Mg4STe3 [P3m1] by GAM -> calculated band gap E_g 1.8 eV
L12 Fe3Ga, -2.25% uniaxial strain along [111] by WC -> orbital moment m_orb of the most strongly magnetic element 0.074 μB, strain energy 6.743 meV atom⁻¹, tension-positive uniaxial stress -7.499 GPa
Hg2ZnSSe2 [Cmc2_1, no. 36] by PET-MAD-S 1.6 (machine-learned potential) -> lowest Γ-point phonon frequency excluding acoustic modes (imaginary reported as negative) 23.78 1/cm
Cd4SnSe5 [I4/mmm] by PBEsol -> DOS within ~0.2 eV of E_F 0.174 states/eV per atom
Rb4HfSe4 [I-42m, no. 121] by evGW@r²SCAN -> calculated band gap E_g 4.6 eV
W2Co3Al [P4/mmm, no. 123] by r2SCAN (remark: doubtful: a missing or small moment may come from starting with too little spin, or none) -> DOS within ~0.2 eV of E_F 0.411 states/eV per atom
MoAl5 [R32, no. 155] by LDA -> DOS within ~0.2 eV of E_F 0.264 states/eV per atom
L11 PtCu, +0.8% biaxial strain in the (10-10) plane by LDA -> mean atomic volume 13 Å3/atom